First-principles data

Within RPBE, B2 IrAl in Pm-3m is found to have an atomic volume of 13.9 Å³/atom.